[transition-state theory on optB88-vdW//r²SCAN+rVV10 (no better than guessing on published processes)] bare W(110) versus amorphous Si3N4 with 4.3 NH2 and 4.3 NH per nm², initial uptake of Mo(CO)6 after the inhibitor benzotriazole (100 Pa; a full layer wherever it stays), precursor at 10 Pa (remark: r2SCAN+rVV10 missed its lab check on sticking probabilities; first steps on ideal surfaces, not a film's selectivity; one patch of a glass that a learned potential made; the limits are for a further step that takes 1 s or no time; the slab has a lower form; this approach missed its lab check on selectivity; uptake on W(110) is rough): lower limit of log10 of the uptake rate on W(110) over that on Si3N4 (250 °C) = 11.5, lower limit of log10 of the uptake rate on W(110) over that on Si3N4 (350 °C) = 7.2, upper limit of log10 of the uptake rate on W(110) over that on Si3N4 (250 °C) = 13.9, upper limit of log10 of the uptake rate on W(110) over that on Si3N4 (350 °C) = 12.3